Relaxed structures from a DFT study of a Ge vacancy near the interface of SiO2 on Si0.75Ge0.25(001) strained to Si

They can include metastable forms and reference structures, such as a clean host or a free molecule. Learned potentials proposed many of the starting structures, and made any amorphous part.

A periodic cell (Ge19H6O69Si113, charge +4), relaxed in r2SCAN:
207
Lattice="10.8886 0 0 0 10.8886 0 0.5327 0.1803 30.2467" pbc="T T T"
O 2.804 8.22 0.166
O 8.343 2.676 0.306
Si 4.433 4.138 0.619
Si 1.67 7.11 0.586
Si 3.927 9.349 0.585
Si 1.278 1.299 0.666
Si 7.442 7.388 0.71
Si 9.13 9.111 0.7
Si 7.231 1.581 0.809
Si 9.451 3.78 0.827
Si 2.834 0.082 1.94
Si 2.858 5.436 1.884
Si 8.301 5.538 1.928
Si 0.093 8.241 1.939
Si 5.567 8.21 1.889
Si 5.688 2.855 2.134
Si 8.309 10.82 2.136
Si 0.077 2.629 2.168
Si 4.215 1.437 3.313
Si 1.521 4.093 3.311
Si 4.241 6.836 3.288
Si 9.71 6.782 3.32
Si 1.466 9.589 3.292
Si 6.766 9.557 3.382
Si 9.61 1.317 3.491
Si 7.017 4.282 3.471
Si 8.395 8.314 4.531
Si 2.841 8.205 4.625
Si 2.908 2.812 4.709
Ge 0.152 5.427 4.745
Ge 5.488 0.056 4.79
Si 8.297 2.777 4.768
Ge 0.126 10.851 4.802
Ge 5.635 5.672 4.926
Ge 1.54 1.411 6.121
Si 9.665 4.068 6.133
Ge 1.538 6.846 6.104
Si 4.149 9.491 6.091
Ge 6.926 1.423 6.159
Si 4.244 4.147 6.167
Si 9.593 9.483 6.174
Si 5.514 8.075 7.404
Si 5.533 2.754 7.55
Si 2.835 5.439 7.534
Si 10.999 8.151 7.505
Si 2.846 10.86 7.533
Si 8.265 10.882 7.526
Si 11 2.711 7.561
Si 8.329 5.354 7.553
Si 9.628 6.796 8.842
Si 6.913 9.433 8.789
Si 9.626 1.345 8.899
Si 4.181 1.361 8.86
Si 1.503 4.044 8.877
Si 6.928 4.067 8.898
Si 4.199 6.791 8.875
Si 1.469 9.506 8.866
Si 8.277 8.142 10.206
Si 2.841 8.189 10.245
Ge 5.519 10.841 10.212
Si 2.872 2.722 10.27
Si 8.304 2.716 10.289
Ge 5.559 5.426 10.289
Ge 10.986 5.373 10.252
Ge 10.989 10.847 10.291
Ge 1.505 6.775 11.639
Si 9.587 9.452 11.625
Ge 1.53 1.351 11.673
Ge 6.884 1.362 11.662
Si 4.216 4.046 11.68
Si 9.647 4.042 11.694
Ge 6.97 6.81 11.687
Si 4.157 9.534 11.659
Si 11.037 2.698 13.046
Si 2.9 5.416 13.042
Si 10.927 8.086 12.988
Si 5.547 8.213 12.983
Si 8.22 10.796 12.976
Si 5.536 2.747 13.13
Si 8.329 5.411 13.082
Si 2.855 10.887 13.122
Si 9.584 1.277 14.239
Si 1.422 9.399 14.297
Si 1.554 4.06 14.395
Si 4.248 6.87 14.366
Si 6.856 9.508 14.425
Si 4.21 1.387 14.539
Si 6.986 4.092 14.483
Si 9.651 6.766 14.486
Si 10.876 10.72 15.553
Si 8.379 2.634 15.712
Si 2.804 8.148 15.702
Ge 11.083 5.388 15.822
Ge 5.807 5.744 15.794
Si 8.209 8.139 15.766
Si 3.025 2.947 15.905
Ge 5.568 10.89 15.916
O 1.029 0.846 16.299
Si 10.086 3.593 16.995
Si 4.216 4.601 17.116
Si 1.802 6.571 17.128
Si 3.932 9.61 17.105
Si 9.373 9.701 17.116
Si 7.284 1.152 17.164
O 2.339 2.592 17.393
Si 0.819 1.976 17.458
O 3.026 5.593 17.623
Ge 6.923 7.164 17.582
O 8.356 10.877 17.619
H 2.988 10.552 17.763
O 5.058 3.982 18.333
H 9.637 3.979 18.342
O 1.107 7.211 18.437
O 9.988 8.931 18.399
O 6.808 2.006 18.454
Si 5.296 8.588 18.659
O 0.332 1.195 18.773
Si 6.339 3.396 19.146
O 7.564 4.468 19.151
O 9.605 6.407 19.187
Si 10.646 7.664 19.204
Si 8.045 5.998 19.448
O 5.905 9.887 19.45
O 4.731 7.535 19.769
Si 10.943 1.248 20.379
O 5.844 3.121 20.626
O 9.35 1.189 20.718
O 11.055 8.159 20.669
O 0.694 2.632 20.866
O 4.652 0.81 21.04
O 7.777 6.327 21.006
Si 5.642 10.431 20.979
O 0.729 10.789 20.984
O 3.269 3.003 21.249
Si 4.556 7.675 21.398
Si 4.712 2.362 21.506
O 7.061 10.901 21.549
O 1.593 4.991 21.644
Si 10.957 9.46 21.644
O 3.033 7.286 21.745
Si 1.786 3.372 21.8
O 4.949 9.203 21.78
Si 8.61 0.27 21.852
O 9.375 9.732 21.878
O 5.529 6.666 22.18
Si 7.021 6.119 22.446
Si 2.329 6.087 22.582
O 7.007 4.559 22.884
O 5.221 2.549 23.028
O 0.812 9.169 23.032
O 8.736 0.994 23.28
O 1.509 2.826 23.29
O 3.486 5.268 23.364
O 7.683 6.996 23.628
O 1.343 6.699 23.696
Si 6.222 3.519 23.863
H 1.972 3.212 24.041
Si 0.665 8.071 24.208
O 10.011 7.77 24.485
Si 8.104 1.228 24.74
O 7.222 2.583 24.715
O 5.367 4.398 24.921
Si 3.942 5.147 24.899
Si 8.582 7.245 24.952
O 7.208 10.821 25.168
O 2.782 4.221 25.567
O 4.064 6.602 25.584
O 1.341 8.619 25.552
O 9.341 1.449 25.762
O 8.726 5.834 25.758
O 7.964 8.379 25.943
O 5.447 8.877 25.993
H 2.816 10.62 26.083
Si 6.904 9.582 26.169
O 0.777 2.706 26.395
Si 4.548 7.7 26.668
Si 2.147 9.456 26.669
Si 2.052 3.581 26.847
Si 10.17 2.264 26.866
O 9.377 3.636 27.239
Si 8.973 5.211 27.222
O 3.251 8.431 27.314
O 3.122 2.636 27.615
O 5.278 4.201 27.684
O 6.968 10.221 27.682
O 1.641 4.793 27.835
O 5.408 6.884 27.799
O 1.111 9.982 27.815
O 10.179 6.059 27.948
O 5.416 1.501 27.987
O 10.362 1.239 28.128
O 7.615 5.382 28.088
Si 4.579 2.854 28.256
Si 6.031 5.492 28.329
Si 6.162 0.264 28.713
Si 0.58 5.542 28.772
Si 11.022 10.804 28.785
O 9.891 9.789 29.4
O 1.386 6.726 29.543
H 7.694 7.339 29.525
O 5.078 10.228 29.506
O 7.166 0.936 29.805
H 2.325 2.425 29.921
O 4.448 3.126 29.871
O 10.915 4.476 29.862
O 5.785 5.407 29.957
O 0.921 0.347 30.147

A periodic cell (Ge19H6O69Si113, charge +2), relaxed in HSE06:
207
Lattice="10.8886 0 0 0 10.8886 0 0.5327 0.1803 30.2467" pbc="T T T"
O 2.811 8.211 0.199
O 8.343 2.682 0.323
Si 4.444 4.147 0.648
Si 1.685 7.095 0.635
Si 3.936 9.334 0.631
Si 1.294 1.286 0.692
Si 9.152 9.116 0.739
Si 7.236 1.583 0.837
Si 7.467 7.387 0.761
Si 9.451 3.772 0.861
Si 2.881 5.436 1.907
Si 5.58 8.197 1.92
Si 2.834 0.062 1.969
Si 8.31 5.525 1.965
Si 0.099 8.225 1.962
Si 5.698 2.856 2.139
Si 8.307 10.83 2.129
Si 0.082 2.615 2.182
Si 4.217 1.438 3.324
Si 1.535 4.08 3.32
Si 4.274 6.816 3.333
Si 9.72 6.765 3.346
Si 1.47 9.571 3.323
Si 6.785 9.553 3.395
Si 9.614 1.3 3.507
Si 7.015 4.275 3.502
Si 8.396 8.298 4.547
Si 2.853 8.187 4.631
Si 2.923 2.81 4.718
Ge 5.494 0.051 4.789
Si 8.301 2.763 4.766
Ge 0.17 5.414 4.755
Ge 0.124 10.836 4.813
Ge 5.696 5.7 4.983
Ge 1.543 1.404 6.126
Si 9.676 4.046 6.128
Ge 1.554 6.834 6.12
Si 4.148 9.488 6.09
Ge 6.933 1.415 6.167
Si 4.259 4.152 6.174
Si 9.599 9.467 6.196
Si 5.496 8.086 7.422
Si 5.534 2.741 7.538
Si 2.847 5.42 7.538
Si 11.009 8.138 7.505
Si 2.846 10.851 7.536
Si 8.27 10.869 7.525
Si 11.003 2.7 7.567
Si 8.359 5.31 7.581
Si 9.625 6.804 8.843
Si 6.911 9.433 8.792
Si 9.621 1.34 8.9
Si 4.176 1.362 8.853
Si 1.5 4.04 8.882
Si 6.908 4.052 8.902
Si 4.195 6.78 8.883
Si 1.468 9.499 8.869
Ge 10.979 5.366 10.249
Si 8.271 8.137 10.206
Si 2.843 8.188 10.248
Ge 5.509 10.841 10.206
Si 2.873 2.714 10.263
Si 8.299 2.712 10.284
Ge 5.559 5.423 10.298
Ge 10.987 10.841 10.286
Ge 1.496 6.776 11.645
Si 9.579 9.453 11.623
Ge 1.522 1.351 11.667
Ge 6.869 1.365 11.664
Si 4.2 4.041 11.683
Si 9.63 4.044 11.691
Ge 6.963 6.814 11.694
Si 4.152 9.541 11.658
Si 11.026 2.702 13.03
Si 2.893 5.411 13.046
Si 10.921 8.092 12.988
Si 5.538 8.22 12.984
Si 8.213 10.796 12.968
Si 5.519 2.745 13.135
Si 8.319 5.412 13.087
Si 2.849 10.883 13.117
Si 9.59 1.272 14.222
Si 1.408 9.415 14.298
Si 1.537 4.042 14.384
Si 4.249 6.87 14.352
Si 6.857 9.51 14.415
Si 4.168 1.396 14.543
Si 6.957 4.11 14.478
Si 9.629 6.786 14.48
Si 10.877 10.739 15.565
Si 8.359 2.632 15.667
Si 2.795 8.143 15.683
Ge 11.076 5.398 15.787
Ge 5.759 5.729 15.819
Si 8.241 8.195 15.782
Si 3.004 2.957 15.922
Ge 5.561 10.899 15.894
O 1.035 0.873 16.292
Si 10.055 3.606 16.943
Si 7.286 1.155 17.133
Si 4.195 4.583 17.062
Si 1.8 6.558 17.102
Si 3.939 9.596 17.086
Si 9.393 9.736 17.065
Si 0.785 1.998 17.435
O 2.293 2.612 17.406
Ge 6.919 7.17 17.503
O 3.014 5.588 17.609
O 8.354 10.892 17.603
H 2.994 10.532 17.75
O 5.021 3.967 18.311
H 9.596 4.001 18.283
O 6.805 2.022 18.418
O 1.084 7.201 18.403
O 9.984 8.944 18.363
Si 5.318 8.57 18.626
O 11.177 1.244 18.765
Si 6.314 3.408 19.097
O 7.537 4.479 19.133
O 9.581 6.422 19.176
Si 10.624 7.673 19.15
Si 8.01 6.021 19.393
O 5.904 9.875 19.44
O 4.756 7.539 19.769
Si 10.92 1.269 20.362
O 5.832 3.121 20.588
O 11.044 8.17 20.621
O 9.335 1.214 20.738
O 0.68 2.635 20.887
Si 5.634 10.43 20.95
O 4.646 0.811 21.016
O 7.751 6.329 20.97
O 0.704 10.802 20.951
O 3.258 2.995 21.252
Si 4.57 7.687 21.383
Si 4.712 2.363 21.468
O 7.045 10.905 21.541
Si 10.936 9.464 21.588
O 1.595 4.989 21.659
O 3.051 7.28 21.735
Si 8.594 0.267 21.838
Si 1.782 3.37 21.802
O 4.934 9.22 21.772
O 9.357 9.732 21.837
O 5.546 6.711 22.208
Si 7.035 6.135 22.42
Si 2.334 6.099 22.573
O 6.991 4.58 22.879
O 5.225 2.551 22.99
O 0.785 9.181 22.983
O 8.723 0.95 23.287
O 1.514 2.832 23.297
O 3.476 5.283 23.376
O 7.745 6.983 23.605
O 1.341 6.729 23.673
Si 6.211 3.52 23.833
H 1.963 3.236 24.041
Si 0.674 8.107 24.177
O 10.034 7.807 24.522
Si 8.097 1.231 24.735
O 7.217 2.583 24.676
O 5.343 4.365 24.908
Si 3.938 5.144 24.903
Si 8.601 7.26 24.947
O 7.196 10.841 25.203
O 1.39 8.687 25.486
O 2.766 4.246 25.583
O 4.093 6.593 25.586
O 9.337 1.482 25.744
O 8.757 5.863 25.772
O 7.951 8.393 25.918
O 5.444 8.876 26.021
H 2.856 10.645 26.144
Si 6.897 9.591 26.189
O 0.782 2.709 26.414
Si 4.549 7.689 26.681
Si 2.155 9.468 26.666
Si 10.169 2.269 26.866
Si 2.052 3.592 26.866
O 9.384 3.648 27.233
Si 8.989 5.225 27.233
O 3.236 8.411 27.299
O 3.134 2.657 27.619
O 5.313 4.184 27.695
O 6.954 10.222 27.701
O 5.397 6.868 27.81
O 1.086 9.967 27.789
O 1.632 4.788 27.86
O 5.39 1.486 28.022
O 10.193 6.058 27.972
O 10.348 1.216 28.102
O 7.622 5.401 28.078
Si 4.586 2.859 28.281
Si 6.042 5.485 28.346
Si 6.159 0.262 28.751
Si 0.585 5.538 28.813
Si 11.023 10.797 28.784
O 9.915 9.787 29.43
O 1.403 6.708 29.582
H 7.727 7.327 29.577
O 5.099 10.214 29.552
O 7.167 0.959 29.812
O 4.442 3.155 29.88
O 10.906 4.477 29.889
H 2.38 2.421 29.981
O 5.803 5.4 29.965
O 0.956 0.368 30.106

A periodic cell (Ge19H6O69Si113, charge +1, net moment 1 μB), relaxed in HSE06:
207
Lattice="10.8886 0 0 0 10.8886 0 0.5327 0.1803 30.2467" pbc="T T T"
O 2.84 8.226 0.199
O 8.341 2.734 0.32
Si 1.695 7.127 0.636
Si 1.299 1.309 0.705
Si 4.451 4.159 0.675
Si 3.959 9.346 0.658
Si 7.472 7.404 0.797
Si 9.155 9.138 0.758
Si 7.246 1.629 0.854
Si 9.44 3.814 0.896
Si 2.882 5.455 1.912
Si 2.844 0.081 1.976
Si 8.315 5.56 2.03
Si 0.108 8.235 1.966
Si 5.597 8.222 1.97
Si 8.293 10.863 2.122
Si 0.074 2.631 2.189
Si 5.714 2.904 2.188
Si 4.234 1.445 3.335
Si 1.54 4.085 3.321
Si 1.465 9.596 3.322
Si 4.27 6.824 3.353
Si 9.727 6.83 3.378
Si 6.861 9.549 3.428
Si 9.606 1.316 3.511
Si 6.998 4.347 3.586
Si 2.839 8.202 4.628
Si 2.921 2.805 4.72
Ge 0.17 5.426 4.74
Si 8.319 8.185 4.694
Ge 5.508 0.029 4.779
Si 8.287 2.774 4.781
Ge 0.115 10.844 4.826
Ge 5.647 5.785 5.126
Ge 1.548 1.397 6.115
Si 9.693 4.043 6.118
Ge 1.555 6.829 6.123
Si 4.161 9.465 6.086
Ge 6.93 1.399 6.171
Si 4.229 4.134 6.181
Si 9.609 9.465 6.167
Si 5.53 7.915 7.267
Si 5.528 2.728 7.533
Si 2.825 5.398 7.548
Si 11.009 8.145 7.495
Si 2.855 10.834 7.518
Si 8.271 10.834 7.512
Si 11.001 2.68 7.563
Si 8.404 5.275 7.613
Si 6.893 9.348 8.709
Si 4.179 1.339 8.845
Si 9.647 6.8 8.846
Si 9.607 1.318 8.888
Si 1.487 4.017 8.886
Si 6.906 4.037 8.896
Si 4.196 6.77 8.852
Si 1.475 9.488 8.861
Si 8.264 8.122 10.181
Si 2.852 8.166 10.227
Ge 5.519 10.778 10.152
Si 2.875 2.692 10.253
Si 8.294 2.692 10.276
Ge 10.977 5.346 10.252
Ge 5.55 5.413 10.28
Ge 10.986 10.827 10.271
Ge 6.859 1.324 11.629
Ge 1.5 6.764 11.631
Si 9.573 9.438 11.602
Si 4.154 9.522 11.64
Ge 1.518 1.336 11.656
Si 4.2 4.026 11.668
Si 9.622 4.027 11.686
Ge 6.961 6.799 11.675
Si 11.024 2.687 13.019
Si 2.894 5.395 13.033
Si 10.917 8.077 12.97
Si 5.537 8.204 12.969
Si 8.21 10.779 12.952
Si 5.517 2.718 13.109
Si 8.311 5.398 13.075
Si 2.849 10.865 13.099
Si 9.588 1.256 14.208
Si 4.248 6.854 14.339
Si 1.405 9.402 14.284
Si 1.536 4.029 14.372
Si 6.856 9.495 14.4
Si 4.163 1.381 14.528
Si 6.949 4.089 14.458
Si 9.624 6.774 14.464
Si 10.873 10.724 15.553
Si 8.356 2.618 15.65
Si 2.791 8.127 15.67
Ge 11.074 5.387 15.771
Ge 5.754 5.71 15.808
Si 8.236 8.181 15.772
Si 3.001 2.943 15.909
Ge 5.56 10.886 15.879
O 1.025 0.852 16.299
Si 10.049 3.597 16.925
Si 9.387 9.723 17.05
Si 7.284 1.144 17.118
Si 4.189 4.569 17.051
Si 1.796 6.544 17.089
Si 3.938 9.582 17.071
Si 0.778 1.993 17.424
O 2.288 2.6 17.395
Ge 6.912 7.157 17.49
O 3.008 5.573 17.603
O 8.351 10.882 17.596
H 2.995 10.515 17.742
O 5.014 3.957 18.308
H 9.591 3.991 18.267
O 6.804 2.014 18.407
O 1.08 7.188 18.394
O 9.979 8.937 18.354
Si 5.315 8.56 18.615
O 11.174 1.258 18.77
Si 6.311 3.399 19.085
O 7.532 4.473 19.133
Si 10.62 7.664 19.137
O 9.576 6.414 19.174
Si 8.002 6.017 19.385
O 5.9 9.864 19.437
O 4.751 7.535 19.768
Si 10.919 1.267 20.364
O 5.834 3.111 20.58
O 11.041 8.162 20.61
O 9.335 1.213 20.744
O 0.683 2.623 20.912
Si 5.632 10.423 20.943
O 0.699 10.794 20.941
O 4.646 0.805 21.015
O 7.748 6.326 20.967
O 3.263 2.993 21.256
Si 4.568 7.684 21.379
Si 4.717 2.359 21.465
O 7.043 10.899 21.537
Si 10.932 9.455 21.576
O 1.598 4.981 21.674
O 3.051 7.272 21.737
Si 8.592 0.261 21.838
Si 1.79 3.363 21.816
O 4.928 9.217 21.769
O 9.353 9.724 21.826
O 5.546 6.714 22.208
Si 7.036 6.139 22.419
Si 2.335 6.096 22.584
O 6.989 4.585 22.88
O 5.233 2.549 22.986
O 0.781 9.176 22.973
O 8.723 0.934 23.29
O 1.537 2.826 23.314
O 3.477 5.286 23.39
O 7.744 6.989 23.604
O 1.34 6.731 23.676
Si 6.213 3.522 23.833
H 1.971 3.242 24.062
Si 0.672 8.111 24.176
O 10.033 7.812 24.52
Si 8.104 1.236 24.74
O 7.227 2.589 24.667
O 5.342 4.358 24.91
Si 3.944 5.152 24.918
Si 8.598 7.269 24.951
O 7.199 10.854 25.216
O 1.393 8.699 25.477
O 2.767 4.268 25.606
O 4.118 6.606 25.584
O 9.35 1.499 25.737
O 8.752 5.873 25.774
O 7.954 8.409 25.918
O 5.452 8.892 26.049
H 2.866 10.644 26.144
Si 6.904 9.609 26.213
O 0.79 2.721 26.419
Si 4.557 7.697 26.696
Si 2.155 9.473 26.668
Si 10.176 2.281 26.871
Si 2.054 3.607 26.89
O 9.39 3.662 27.228
Si 8.996 5.239 27.24
O 3.23 8.409 27.295
O 3.139 2.675 27.636
O 5.322 4.19 27.705
O 6.975 10.249 27.717
O 5.4 6.87 27.82
O 1.08 9.979 27.776
O 1.62 4.792 27.885
O 5.377 1.484 28.018
O 10.203 6.078 27.958
O 10.348 1.223 28.098
O 7.627 5.412 28.079
Si 4.594 2.866 28.301
Si 6.049 5.49 28.365
Si 6.17 0.287 28.772
Si 0.584 5.574 28.831
Si 11.029 10.808 28.791
O 9.926 9.8 29.439
O 1.425 6.746 29.564
H 7.735 7.322 29.615
O 5.133 10.22 29.574
O 7.157 1.032 29.812
O 4.468 3.159 29.898
O 10.883 4.55 29.922
H 2.383 2.458 30.004
O 5.812 5.404 29.977
O 0.986 0.394 30.084

A periodic cell (Ge19H6O69Si113), relaxed in HSE06:
207
Lattice="10.8886 0 0 0 10.8886 0 0.5327 0.1803 30.2467" pbc="T T T"
O 2.759 8.213 0.175
O 8.355 2.629 0.277
Si 3.894 9.334 0.611
Si 1.304 1.278 0.741
Si 4.427 4.131 0.659
Si 1.654 7.085 0.656
Si 7.473 7.38 0.749
Si 7.24 1.54 0.818
Si 9.473 3.715 0.817
Si 9.16 9.11 0.775
Si 2.86 5.426 1.901
Si 8.365 5.485 1.883
Si 5.563 8.233 1.861
Si 2.818 0.034 2.014
Si 0.082 8.194 2.016
Si 5.694 2.799 2.099
Si 8.292 10.822 2.147
Si 0.073 2.593 2.213
Si 4.218 1.417 3.35
Si 1.524 4.075 3.346
Si 4.28 6.822 3.257
Si 7.057 4.201 3.384
Si 9.653 6.754 3.358
Si 1.47 9.54 3.38
Si 6.804 9.506 3.385
Si 9.617 1.275 3.546
Si 2.968 2.848 4.741
Ge 5.952 5.856 4.737
Si 7.964 7.855 4.652
Si 2.905 8.162 4.662
Si 8.316 2.779 4.782
Ge 0.123 5.41 4.765
Ge 5.51 10.891 4.792
Ge 10.936 10.737 4.868
Ge 1.525 1.39 6.126
Si 4.407 4.291 6.105
Ge 1.54 6.831 6.122
Si 9.424 9.287 6.135
Ge 6.935 1.408 6.163
Si 9.563 4.161 6.198
Si 4.263 9.394 6.157
Si 5.574 2.805 7.518
Si 10.982 2.756 7.548
Si 2.919 5.464 7.513
Si 8.132 5.593 7.544
Si 10.96 8.133 7.498
Si 2.886 10.833 7.525
Si 8.275 10.835 7.511
Si 5.705 8.009 7.552
Si 4.195 1.404 8.825
Si 1.54 4.069 8.85
Si 1.459 9.502 8.844
Si 9.63 1.346 8.873
Si 6.955 4.096 8.907
Si 4.218 6.826 8.922
Si 9.632 6.789 8.88
Si 6.922 9.502 8.89
Si 2.886 2.735 10.247
Ge 11.018 5.391 10.242
Si 8.315 8.173 10.236
Ge 5.519 10.917 10.237
Si 8.309 2.729 10.272
Ge 5.56 5.418 10.309
Si 2.835 8.207 10.255
Ge 10.998 10.858 10.27
Si 9.608 9.482 11.647
Ge 1.535 1.368 11.654
Ge 6.891 1.41 11.688
Si 4.207 4.052 11.695
Si 9.665 4.053 11.674
Ge 1.51 6.791 11.661
Ge 6.976 6.83 11.685
Si 4.153 9.578 11.652
Si 11.042 2.715 13.025
Si 10.939 8.107 13.002
Si 5.546 8.243 12.97
Si 8.226 10.822 12.979
Si 2.908 5.428 13.058
Si 8.339 5.424 13.071
Si 2.857 10.905 13.118
Si 5.532 2.773 13.153
Si 9.611 1.292 14.231
Si 4.265 6.891 14.35
Si 1.423 9.436 14.306
Si 1.548 4.054 14.387
Si 6.869 9.525 14.409
Si 4.177 1.415 14.549
Si 6.976 4.134 14.478
Si 9.637 6.799 14.478
Si 10.89 10.753 15.571
Si 8.373 2.651 15.671
Si 2.808 8.159 15.686
Ge 11.086 5.412 15.786
Ge 5.771 5.747 15.819
Si 8.249 8.208 15.784
Si 3.011 2.971 15.926
Ge 5.574 10.913 15.891
O 1.05 0.873 16.322
Si 10.066 3.624 16.949
Si 7.298 1.167 17.125
Si 4.204 4.601 17.052
Si 1.811 6.57 17.096
Si 3.957 9.607 17.087
Si 9.401 9.749 17.059
Si 0.795 2.018 17.438
O 2.303 2.629 17.421
Ge 6.929 7.179 17.499
O 3.026 5.605 17.618
O 8.365 10.905 17.615
H 3.023 10.534 17.78
O 5.027 3.984 18.313
H 9.62 4.007 18.3
O 6.812 2.028 18.421
O 1.093 7.209 18.407
O 9.987 8.957 18.369
Si 5.333 8.57 18.617
O 11.187 1.269 18.781
Si 6.318 3.416 19.088
Si 10.629 7.681 19.14
O 7.542 4.485 19.151
O 9.587 6.429 19.187
Si 8.011 6.033 19.384
O 5.922 9.866 19.455
O 4.759 7.547 19.771
Si 10.913 1.276 20.366
O 5.827 3.12 20.58
O 11.05 8.172 20.62
O 9.327 1.215 20.741
O 0.662 2.636 20.923
O 4.642 0.806 21.012
O 7.758 6.336 20.973
Si 5.634 10.427 20.951
O 0.694 10.809 20.96
O 3.251 2.989 21.245
Si 4.574 7.689 21.379
Si 4.709 2.361 21.454
Si 10.929 9.463 21.582
O 7.036 10.913 21.561
O 1.596 4.989 21.662
O 3.055 7.281 21.737
Si 8.59 0.264 21.838
Si 1.783 3.37 21.812
O 4.932 9.221 21.781
O 9.347 9.725 21.824
O 5.547 6.71 22.206
Si 7.036 6.131 22.415
Si 2.337 6.101 22.573
O 6.991 4.572 22.866
O 5.218 2.549 22.98
O 0.771 9.183 22.983
O 8.735 0.934 23.291
O 1.536 2.839 23.312
O 3.478 5.282 23.372
O 7.736 6.968 23.613
O 1.341 6.732 23.668
Si 6.211 3.513 23.82
H 1.987 3.245 24.055
Si 0.665 8.106 24.176
O 10.025 7.795 24.511
Si 8.093 1.215 24.735
O 7.216 2.57 24.656
O 5.348 4.361 24.894
Si 3.934 5.126 24.901
Si 8.596 7.249 24.955
O 7.184 10.828 25.188
O 1.377 8.686 25.484
O 2.765 4.202 25.551
O 4.069 6.57 25.591
O 9.329 1.465 25.744
O 8.762 5.858 25.78
O 7.946 8.392 25.913
O 5.433 8.846 25.976
H 2.846 10.638 26.13
Si 6.874 9.578 26.18
O 0.762 2.711 26.41
Si 4.538 7.677 26.674
Si 2.144 9.468 26.668
Si 10.156 2.254 26.876
Si 2.04 3.589 26.857
O 9.353 3.627 27.216
Si 8.973 5.207 27.246
O 3.23 8.409 27.283
O 3.113 2.653 27.612
O 5.273 4.197 27.67
O 6.898 10.204 27.683
O 1.633 4.83 27.795
O 5.393 6.869 27.799
O 1.077 9.968 27.779
O 5.389 1.5 27.986
O 10.172 6.022 27.997
O 10.341 1.197 28.095
O 7.593 5.38 28.058
Si 4.57 2.861 28.272
Si 6.017 5.478 28.351
Si 6.117 0.26 28.743
Si 0.585 5.502 28.817
Si 11.029 10.793 28.805
O 9.935 9.781 29.452
O 5.008 10.249 29.511
O 1.368 6.676 29.599
H 7.752 7.356 29.551
O 7.158 0.917 29.782
O 10.955 4.349 29.816
O 4.435 3.152 29.859
O 5.781 5.387 29.957
O 0.991 0.389 30.083
H 2.412 2.423 30.053
